Computed values

Calculations on a Ni_Ti center in anatase TiO2 (charge +2, spin 1, about C2 symmetry, nucleus: O with 1 Ni at 1.84 Å and 2 Ti at 1.98 to 1.99 Å, 2.59 Å from the atom with the most spin, mean of 2 alike) with PBEsol on HSE06 geometries (remark: a lower, rearranged state exists) yield a ¹⁷O isotropic hyperfine coupling constant of 0.19 MHz, an axial component of the ¹⁷O hyperfine tensor, (A∥ − A_iso)/2 of -4.67 MHz, an e²qQ/h for ¹⁷O of -6.62 MHz and a Voronoi spin population of the atom of 0.035 electrons. With r2SCAN, we obtain for Se on O's site in ZrSiO4 (I41/amd) (remark: this charge state isn't settled) a distance between Se and its nearest neighbor Zr in the -2 charge state of 2.44 Å and a Se displacement from the ideal lattice site, charge state -2 of 0.32 Å. With rev-vdW-DF2, we obtain for the reaction Al(Me-amd)(C2H5)2* → Al(Me-amd)(C2H5)* + C2H5* on Al/Cu-terminated η2-CuAl(001) (axes b < c < a) (Me-amd: N,N'-dimethylacetamidinate) (remark: this method missed its lab check; no saddle was found on the path) a forward barrier on the proposed reaction coordinate, measured from the adsorbed reactant of 0.29 eV and a barrier along the proposed path, relative to the gas-phase reactant of -1.59 eV. Calculations on an O vacancy in amorphous InGaZnO4 (cooled at 3 K/ps) (mean over 4 sites with 2 In + 1 Ga + 1 Zn around the O site, Fermi level at the conduction band minimum, against ½O2) with HSE06 (remark: a learned potential made the glass; not checked against measurements) yield an E_f (q = +2) of 2.97 eV.